Crystal	Space group	Method	Lowest zone-centre optic mode frequency (negative when imaginary) [cm⁻¹]
ZnAl2	P-3m1	DFT (PBEsol)	94.17